First-principles data

Within PET-OMat-S (machine-learned potential), CaPtSi (P4/nmm) is found to have an elastic constant C11 of 95.29 GPa, an elastic constant C12 of 3.09 GPa, an elastic constant C13 of 54.19 GPa, an elastic constant C33 of 85.84 GPa, an elastic constant C44 of 42.10 GPa and a highest zone-centre vibration of the computed cell of 271.9 cm⁻¹. Al₂NbTi (P4/mmm, tetragonal) (superlattice period 3 + 3) was studied in BEEF-vdW, where its elastic constant C11 equals 266.6 GPa, its elastic constant C12 equals 49.86 GPa, its elastic constant C13 equals 87.85 GPa, its elastic constant C33 equals 200.1 GPa and its elastic constant C44 equals 113.0 GPa. LuScSe₄ (P4/nmm, tetragonal) (superlattice period 2 + 2) was studied in PET-OMat-S (machine-learned potential), where its elastic constant C11 equals 124.6 GPa, its elastic constant C12 equals 65.82 GPa, its elastic constant C13 equals 41.43 GPa, its elastic constant C33 equals 135.6 GPa and its elastic constant C44 equals 32.95 GPa. Within PET-OMat-S (machine-learned potential), CaMg2Sb2 (I4/mmm) is found to have an elastic constant C11 of 70.01 GPa, an elastic constant C12 of 14.13 GPa, an elastic constant C13 of 16.79 GPa, an elastic constant C33 of 79.90 GPa, an elastic constant C44 of -15.04 GPa and a highest zone-centre vibration of the computed cell of 261.9 cm⁻¹. GePdPt (P4/nmm, tetragonal) was studied in PET-OMat-S (machine-learned potential), where its elastic constant C11 equals 179.3 GPa, its elastic constant C12 equals 141.5 GPa, its elastic constant C13 equals 114.5 GPa, its elastic constant C33 equals 269.8 GPa, its elastic constant C44 equals -5.70 GPa and its highest zone-centre vibration of the computed cell equals 266.4 cm⁻¹. MgLaGa4 (F-43m) was studied in MACE-MPA-0 (machine-learned potential) (remark: doubtful: the cell is unstable against strain in DFT), where its elastic constant C11 equals 40.17 GPa, its elastic constant C12 equals 49.34 GPa and its elastic constant C44 equals -8.64 GPa.